Calculated properties

1. Σ27 (115)[1-10] symmetric tilt grain boundary in bcc W: r2SCAN meta-GGA shortest W-W distance 2.52 Å